DFT results

At the G₀W₀@HSE06 level, Rb3S2F (P4/mmm) shows a smallest direct quasiparticle gap from G0W0 on top of HSE06 of 4.14 eV and a difference between the lowest direct and fundamental band gaps (E_dir − Eg) from G₀W₀ on top of HSE06 of 0.00 eV. At the G₀W₀@HSE06 level, CaPb(BO3)2 (R-3) shows a smallest direct quasiparticle gap from G0W0 on top of HSE06 of 5.39 eV and a difference between the lowest direct and fundamental band gaps (E_dir − Eg) from G₀W₀ on top of HSE06 of 0.59 eV. According to G₀W₀@HSE06, Na4CdOF4 (P4/nmm) has a smallest direct quasiparticle gap from G0W0 on top of HSE06 of 4.73 eV and a difference between the lowest direct and fundamental band gaps (E_dir − Eg) from G₀W₀ on top of HSE06 of 1.71 eV.